Simulation summary

| crystal | symmetry | case | theory | result | experiment |
|---|---|---|---|---|---|
| rhombohedral silver tantalate (AgTaO3) | No. 167 | - | DFT (PBE) | length of lattice vector a 5.565 Å; cell parameter along the c axis 13.93 Å; mass per unit volume 8.982 g cm⁻³; ⟨d_NN⟩ 2.098 Å; average distance d_avg from Ta to the 6 nearest atoms 2.009 Å | AgTaO3 (perovskite type): density = 9.244 g/cm³ (X-ray cell volume) |
| orthorhombic aluminum phosphide (AlP) | No. 44 | at a (110) biaxial strain of -1% | DFT (PBEsol) | length of lattice vector a 3.830 Å; lattice constant b 3.902 Å; cell parameter along the c axis 5.416 Å | - |